Calculated properties

Q: What does r2SCAN+rVV10 give for BiLa4NS2 (No. 63)?
A: The electric field gradient V_zz at Bi is 39.0 ×10²¹ V/m², the η of the EFG at Bi is 0.17, the Bi quadrupolar coupling magnitude is 398 MHz, the highest zero-field quadrupole resonance frequency of the Bi nuclei is 66.1 MHz, the electric field gradient V_zz at N is 0.84 ×10²¹ V/m² and the η of the EFG at N is 0.34.

Task: estimate the r²SCAN result for TaNb2Sn (Ama2).
Answer: electronic density of states at the Fermi level N(E_F) 1.23 per eV per atom

Task: estimate the r²SCAN result for the bismuth gold oxide BiAuO2 (No. 194).
Answer: DOS effective mass m_d* of the conduction band 0.46 m₀, conduction band effective density of states N_c at 300 K 7.7e+18 cm⁻³, energy of the next conduction band above the lowest one 0.78 eV, valence-band hole effective mass 1.5 m₀, hole density-of-states effective mass 2.6 m₀ and effective density of states in the valence band at 300 K 1.1e+20 cm⁻³

Task: estimate the r²SCAN result for intermetallic YPt2Sn (No. 194) (remark: metallic, and in good metals electrons carry most of the heat).
Answer: κ_el at 300 K from the Wiedemann–Franz relation 43 W m-1 K-1, Pugh's ratio B/G 2.61, longitudinal elastic wave velocity (v_l) 4.16 km/s, transverse sound velocity 2.10 km/s, average speed of sound 2.35 km/s, Θ_D 257 K and κ_ph,min 0.63 W m-1 K-1

Task: estimate the r²SCAN result for Sr3N2 (R-3).
Answer: σ_abs/V for a small spherical nanoparticle in water at λ = 400–700 nm 14 μm²/μm³ and σ_abs/V for a small spherical nanoparticle in water at λ = 700–1350 nm 3.4 μm²/μm³

Task: estimate the r²SCAN result for the manganese arsenide Mn5As (No. 65).
Answer: Mn 3d PDOS at E_F (states/eV/Mn atom) 0.49, As 4s PDOS at E_F (states/eV/As atom) 0.017 and As 4p PDOS at E_F (states/eV/As atom) 0.19

Q: What does r²SCAN give for intermetallic ScRh5Al4 (No. 123)?
A: The Sc 3d PDOS at E_F (states/eV/Sc atom) is 0.37, the Rh 4d PDOS at E_F (states/eV/Rh atom) is 0.30 and the Al 3p PDOS at E_F (states/eV/Al atom) is 0.15.

Task: estimate the r²SCAN result for the sodium zirconium sulfide Na4Zr3S8 (No. 166).
Answer: effective mass of electrons 0.87 m₀

Q: What does r2SCAN+rVV10 give for Cr2Se2BrCl (Pmm2)?
A: The Cl quadrupolar coupling magnitude is 19.2 MHz and the highest zero-field quadrupole resonance frequency of the Cl nuclei is 9.97 MHz.

Task: estimate the r²SCAN result for intermetallic SrCuAl2 (No. 160).
Answer: ΔH_f -0.27 eV/atom

Q: What does r2SCAN+rVV10 give for C14H34B18CoOS4 (No. 1)?
A: The cobalt 3d occupation number per atom is 7.7, the VBM-referenced center of mass of the occupied Co 3d partial DOS is -2.20 eV, the hydrogen 1s occupation number per atom is 0.8, the VBM-referenced center of mass of the occupied H 1s partial DOS is -5.25 eV, the boron 2p occupation number per atom is 2.2 and the VBM-referenced center of mass of the occupied B 2p partial DOS is -4.44 eV.

Q: What does GW (G₀W₀@r2SCAN) give for the lanthanum niobium oxide LaNb3O9 (No. 11)?
A: The calculated band gap is 4.09 eV.
Experiment gives LaNb3O9 (perovskite) a band gap of 3.22 eV.

Q: What does r²SCAN give for BaZnAl2 (R3m)?
A: The interband ε_2 at 3 eV is 13 and the interband ε_2 at 5 eV is 4.4.

Q: What does r²SCAN give for Ge3Rh6SiY (No. 187)?
A: The mean Y Bader volume is 14.8 Å3, the mean Rh Bader volume is 16.6 Å3, the mean Ge Bader volume is 14.0 Å3 and the mean Si Bader volume is 9.3 Å3.

Task: estimate the r²SCAN result for intermetallic Hf2CoRh (No. 123).
Answer: Co spin moment magnitude (with SOC) 1.60 μB, Rh spin moment magnitude (with SOC) 0.21 μB and total spin magnetization with SOC 1.49 μB per formula unit

Task: estimate the r²SCAN result for La2Co3PdAs4 (P-4m2).
Answer: magnetization M 0.00 μB/atom

Q: What does r2SCAN+U give for Sr2Fe(PO4)3 (C2/c)?
A: The valence-band separation E_v1 − E_v2 within the VBM spin channel is 0.00 eV.

Q: What does r²SCAN give for intermetallic Ca2Zn3 (No. 71)?
A: The electronic density of states at the Fermi level N(E_F) is 0.55 per eV per atom.

Q: What does r²SCAN give for intermetallic Ca2IrZn3Ga4 (No. 115)?
A: The Ca 3d PDOS at E_F (states/eV/Ca atom) is 0.39, the Ir 5d PDOS at E_F (states/eV/Ir atom) is 0.67, the Zn 3d PDOS at E_F (states/eV/Zn atom) is 0.014, the Ga 4s PDOS at E_F (states/eV/Ga atom) is 0.050 and the Ga 4p PDOS at E_F (states/eV/Ga atom) is 0.40.

Q: What does r2SCAN+rVV10 shifted to the HSE06 gap give for the rubidium potassium magnesium chloride RbK2MgCl5 (No. 71)?
A: The n_∞ is 1.59, the electronic dielectric constant is 2.54, the index of refraction at 589 nm is 1.61, the long-wavelength birefringence is 0.008, the birefringence at 589 nm is 0.009 and the Abbe number (ν_d) is 52.

Task: estimate the r2SCAN+rVV10 shifted to the HSE06 gap result for ordered Ba0.25Ca0.75S (No. 194).
Answer: n_∞ 2.15, electronic dielectric constant 4.62, index of refraction at 589 nm 2.24, long-wavelength birefringence 0.028, birefringence at 589 nm 0.041 and Abbe number (ν_d) 18

Task: estimate the r2SCAN+rVV10 result for C8H18BrLiN2O4 (No. 43).
Answer: effective mass of electrons 4.50 m₀

Q: What does r2SCAN+rVV10 give for BH7LiN (No. 62)?
A: The ΔH_f is -0.39 eV/atom.

Task: estimate the r2SCAN+rVV10 result for GeSSe2Tl2 (No. 12).
Answer: average net Bader charge per Tl atom 0.58 e, average net Bader charge per Ge atom 1.18 e, average net Bader charge per Se atom -0.75 e and average net Bader charge per S atom -0.85 e